| compound | space group | functional | resistivity rise at 300 K [% per K] | resistivity at 77 K [μΩ cm] | resistivity of 8nm wire along best of three axes at 300 K [μΩ cm] | current weighted mean free path at 300 K [nm] | Drude lifetime at 300 K [fs] | electronic thermal conductivity by Wiedemann Franz at 300 K [W/(m K)] |
|---|---|---|---|---|---|---|---|---|
| HfZr2N | Cmc21, No. 36 | r2SCAN meta-GGA | 0.39 | 8.2 | 49 | 3.9 | 12 | 12 |
| 312 MAX phase Ti3SnC2 | - | r2SCAN meta-GGA | 0.45 | 1.3 | 29 | 12 | 20 | 47 |
| Ta4N5 | I4/m, No. 87 | r2SCAN meta-GGA | 0.36 | 16 | 53 | 3.1 | 2.2 | 9.4 |
| ScNi4Sn | F-43m, No. 216 | r2SCAN meta-GGA | 0.36 | 9.2 | 66 | 3.2 | 11 | 14 |
| BaCuIn2Ge | I4mm | r2SCAN meta-GGA | 0.35 | 4.0 | 33 | 11 | 13 | 35 |
| scandium monotelluride | P63/mmc, No. 194 | PBEsol+SOC | 0.36 | 11 | 84 | 5.4 | 14 | 11 |
| Mg2Pd | Fd-3m, No. 227 | r2SCAN meta-GGA | 0.36 | 2.7 | 35 | 11 | 16 | 44 |
| MgCuAl2 | Cmcm, No. 63 | r2SCAN meta-GGA | 0.40 | 0.65 | 15 | 21 | 18 | 120 |